Computed values

- LiGaHfBr6 (P-31c): r2SCAN+rVV10 per-atom electron population of the occupied Ga(4s) states 1.9, occupied Ga 4s band center relative to the valence band maximum -3.14 eV, per-atom electron population of the occupied Ga(4p) states 0.9, per-atom electron population of the occupied Hf(5d) states 2.5, per-atom electron population of the occupied Br(4p) states 5.4, occupied Br 4p band center relative to the valence band maximum -2.65 eV
- YRu6As4 (P-6m2): r2SCAN per-atom electron population of the occupied As(4p) states 3.3, mean energy of the filled arsenic 4p states measured from the Fermi level -4.88 eV
- Tl3ScPu2S6 (C2/m): r2SCAN+rVV10 per-atom electron population of the occupied Tl(6s) states 1.9, occupied Tl 6s band center relative to the valence band maximum -4.89 eV, per-atom electron population of the occupied Tl(6p) states 0.9, per-atom electron population of the occupied Sc(3d) states 1.6, per-atom electron population of the occupied Pu(6d) states 2.0, per-atom electron population of the occupied Pu(5f) states 5.3
- Na3ScF7 (Cm): r2SCAN per-atom electron population of the occupied Sc(3d) states 1.0, mean energy of the filled scandium 3d states measured from the Fermi level -2.68 eV, per-atom electron population of the occupied F(2p) states 5.6, mean energy of the filled fluorine 2p states measured from the Fermi level -1.98 eV
- C22H24Cl2Cu2F2N4O12 (P-1): r2SCAN+rVV10 per-atom electron population of the occupied C(2p) states 2.6, occupied C 2p band center relative to the valence band maximum -5.79 eV, per-atom electron population of the occupied O(2p) states 4.7, occupied O 2p band center relative to the valence band maximum -4.34 eV, per-atom electron population of the occupied Cl(3p) states 1.4, occupied Cl 3p band center relative to the valence band maximum -8.59 eV
- CaFeIrSi2 (I-4m2): r2SCAN per-atom electron population of the occupied Fe(3d) states 6.9, mean energy of the filled iron 3d states measured from the Fermi level -2.37 eV, per-atom electron population of the occupied Ir(5d) states 8.2, mean energy of the filled iridium 5d states measured from the Fermi level -3.56 eV, per-atom electron population of the occupied Si(3p) states 3.2, mean energy of the filled silicon 3p states measured from the Fermi level -3.72 eV
- K3Bi2NpS6 (C2/m): r2SCAN+rVV10 per-atom electron population of the occupied Np(5f) states 4.2, occupied Np 5f band center relative to the valence band maximum -0.32 eV, per-atom electron population of the occupied S(3p) states 4.9, occupied S 3p band center relative to the valence band maximum -3.03 eV
- Ba2InIrO6 (C2/m): r2SCAN per-atom electron population of the occupied Ir(5d) states 6.3, occupied Ir 5d band center relative to the valence band maximum -4.53 eV, per-atom electron population of the occupied O(2p) states 5.0, occupied O 2p band center relative to the valence band maximum -3.43 eV
- NiBiSb (Pmn21): r2SCAN per-atom electron population of the occupied Ni(3d) states 8.9, mean energy of the filled nickel 3d states measured from the Fermi level -2.25 eV, per-atom electron population of the occupied Bi(6s) states 1.9, mean energy of the filled bismuth 6s states measured from the Fermi level -11.11 eV, per-atom electron population of the occupied Bi(6p) states 3.2, mean energy of the filled bismuth 6p states measured from the Fermi level -3.11 eV
- TiCuAgZn (F-43m): r2SCAN per-atom electron population of the occupied Zn(3d) states 10, mean energy of the filled zinc 3d states measured from the Fermi level -7.37 eV
- Sc3Mn2Ga9 (Immm): r2SCAN per-atom electron population of the occupied Ga(4p) states 2.4, mean energy of the filled gallium 4p states measured from the Fermi level -3.88 eV
- Li5ScPd6 (Cmmm): r2SCAN per-atom electron population of the occupied Sc(3d) states 1.7, mean energy of the filled scandium 3d states measured from the Fermi level -2.86 eV, per-atom electron population of the occupied Pd(4d) states 9.5, mean energy of the filled palladium 4d states measured from the Fermi level -2.80 eV
- NaPb2NpO6 (P2_1/c): r2SCAN per-atom electron population of the occupied Pb(6s) states 1.8, occupied Pb 6s band center relative to the valence band maximum -5.34 eV, per-atom electron population of the occupied Pb(6p) states 0.9, occupied Pb 6p band center relative to the valence band maximum -2.81 eV, per-atom electron population of the occupied Np(6d) states 1.8, occupied Np 6d band center relative to the valence band maximum -3.86 eV
- cubic holmium dihydride: r2SCAN per-atom electron population of the occupied Ho(5d) states 2.1, mean energy of the filled holmium 5d states measured from the Fermi level -3.26 eV, per-atom electron population of the occupied H(1s) states 1.2, mean energy of the filled hydrogen 1s states measured from the Fermi level -5.17 eV
- Ta2PtCu (Pmm2): r2SCAN per-atom electron population of the occupied Ta(5d) states 4.0, mean energy of the filled tantalum 5d states measured from the Fermi level -2.78 eV, per-atom electron population of the occupied Pt(5d) states 8.9, mean energy of the filled platinum 5d states measured from the Fermi level -4.22 eV, per-atom electron population of the occupied Cu(3d) states 9.6, mean energy of the filled copper 3d states measured from the Fermi level -3.63 eV
- LaCu2Zn10 (Fmmm): r2SCAN per-atom electron population of the occupied Zn(3d) states 10, mean energy of the filled zinc 3d states measured from the Fermi level -7.56 eV
- Hf6RhAs2 (P-62m): r2SCAN per-atom electron population of the occupied Hf(5d) states 3.1, mean energy of the filled hafnium 5d states measured from the Fermi level -2.15 eV, per-atom electron population of the occupied Rh(4d) states 8.2, mean energy of the filled rhodium 4d states measured from the Fermi level -3.61 eV, per-atom electron population of the occupied As(4s) states 1.5, mean energy of the filled arsenic 4s states measured from the Fermi level -12.01 eV
- K3CeNp3S8 (R-3m): r2SCAN+rVV10 per-atom electron population of the occupied Np(5f) states 4.1, mean energy of the filled neptunium 5f states measured from the Fermi level -0.86 eV, per-atom electron population of the occupied S(3p) states 4.7, mean energy of the filled sulfur 3p states measured from the Fermi level -2.98 eV
- Ni2BiS (Pmma): r2SCAN+rVV10 per-atom electron population of the occupied S(3p) states 4.6, mean energy of the filled sulfur 3p states measured from the Fermi level -5.20 eV
- La3MnGa3 (C2/m): r2SCAN per-atom electron population of the occupied La(5d) states 2.1, mean energy of the filled lanthanum 5d states measured from the Fermi level -1.54 eV, per-atom electron population of the occupied La(4f) states 0.1, mean energy of the filled lanthanum 4f states measured from the Fermi level -0.98 eV, per-atom electron population of the occupied Mn(3d) states 5.4, mean energy of the filled manganese 3d states measured from the Fermi level -3.25 eV
- Ni(SO4)2 (R3): r2SCAN+U per-atom electron population of the occupied Ni(3d) states 8.1, occupied Ni 3d band center relative to the valence band maximum -2.56 eV, per-atom electron population of the occupied S(3p) states 1.2, occupied S 3p band center relative to the valence band maximum -6.15 eV, per-atom electron population of the occupied O(2p) states 4.8, occupied O 2p band center relative to the valence band maximum -3.19 eV
- C17H11Cl2N3Zn (P-1): r2SCAN+rVV10 per-atom electron population of the occupied Zn(3d) states 10, occupied Zn 3d band center relative to the valence band maximum -5.35 eV, per-atom electron population of the occupied C(2p) states 2.7, occupied C 2p band center relative to the valence band maximum -5.16 eV, per-atom electron population of the occupied N(2p) states 3.6, occupied N 2p band center relative to the valence band maximum -4.54 eV
- Li5ScO4 (P2/m): r2SCAN per-atom electron population of the occupied Sc(3d) states 1.3, occupied Sc 3d band center relative to the valence band maximum -2.18 eV, per-atom electron population of the occupied O(2p) states 5.3, occupied O 2p band center relative to the valence band maximum -1.50 eV
- KNa3Au2As2 (Pm): r2SCAN per-atom electron population of the occupied K(3p) states 6.0, occupied K 3p band center relative to the valence band maximum -14.30 eV, per-atom electron population of the occupied Au(5d) states 9.7, occupied Au 5d band center relative to the valence band maximum -4.01 eV, per-atom electron population of the occupied As(4s) states 1.8, occupied As 4s band center relative to the valence band maximum -10.14 eV
- C16H12Br2N2 (Cc): r2SCAN+rVV10 per-atom electron population of the occupied Br(4p) states 5.0, occupied Br 4p band center relative to the valence band maximum -3.40 eV
- GaSnCl3 (R-3): r2SCAN+rVV10 per-atom electron population of the occupied Cl(3p) states 5.4, occupied Cl 3p band center relative to the valence band maximum -2.53 eV
- Cs5Bi2At (I4/mcm): r2SCAN+rVV10 per-atom electron population of the occupied At(6p) states 5.7, occupied At 6p band center relative to the valence band maximum -3.81 eV
- gadolinium scandium oxide (GdScO3) (R-3): r2SCAN per-atom electron population of the occupied O(2p) states 4.9, occupied O 2p band center relative to the valence band maximum -1.53 eV
- Hf6MnGe2 (P-62m): r2SCAN per-atom electron population of the occupied Ge(4p) states 3.1, mean energy of the filled germanium 4p states measured from the Fermi level -2.87 eV
- Na2PbTcCl8 (P2/m): r2SCAN+rVV10 per-atom electron population of the occupied Pb(6s) states 2.0, occupied Pb 6s band center relative to the valence band maximum -6.41 eV, per-atom electron population of the occupied Pb(6p) states 1.2, per-atom electron population of the occupied Tc(4d) states 5.1, occupied Tc 4d band center relative to the valence band maximum -3.61 eV, per-atom electron population of the occupied Cl(3p) states 5.5
- ordered NbW0.5Mo0.5 (F-43m): r2SCAN per-atom electron population of the occupied Nb(4d) states 4.3, mean energy of the filled niobium 4d states measured from the Fermi level -2.01 eV, per-atom electron population of the occupied W(5d) states 4.8, mean energy of the filled tungsten 5d states measured from the Fermi level -2.19 eV, per-atom electron population of the occupied Mo(4d) states 5.2, mean energy of the filled molybdenum 4d states measured from the Fermi level -2.21 eV
- Pd4Pt4Te (I4/mmm): r2SCAN per-atom electron population of the occupied Te(5p) states 3.6, mean energy of the filled tellurium 5p states measured from the Fermi level -5.93 eV